Calculated properties

| Compound | System | Method | Remark | Oxygen 1s ionisation energy referred to the adsorbate-free surface's vacuum level after calibration against a single measured line [eV] | O 1s binding energy shift relative to the substrate peak [eV] |
|---|---|---|---|---|---|
| (101) face of alpha-cristobalite SiO₂ carrying 4.9 hydroxyls per square nanometre as single silanols | surface O atom (bonded to Si, and to Si of the adsorbate; level with the adsorbate-free surface's top heavy atom) beside the adsorbed product of the step O-SiMe2(NMe2)* + HCOOH → O-SiMe2(O2CH)* + HNMe2 (earlier: SiMe2(NMe2)2 binds at O-H and loses NMe2 as HNMe2), adsorption density 0.61 nm⁻² | PBEsol ΔSCF on r²SCAN+rVV10 geometries | its lab check passed, but had no case like this; the product may have lower forms | 538.01 | 0.07 |